Calculated properties

Substitutional N on the B site (3-fold site) in MgCrFe2B4 (space group Pmmm) (1 in 16) was studied in DFT-PBEsol, where its electronic density of states near the Fermi level (within about 0.4 eV) equals 0.567 states/eV per atom, its spin polarization P close to the Fermi level equals -7.07 %, its net spin magnetization integrated over the cell equals 8.823 μB and its maximum local spin moment equals 1.289 μB. Substitutional Ni on the Rh site in LiZrRhSn (space group F-43m) (1 in 8) was studied in TASK, where its net spin magnetization integrated over the cell equals 0.985 μB and its maximum local spin moment equals 0.174 μB.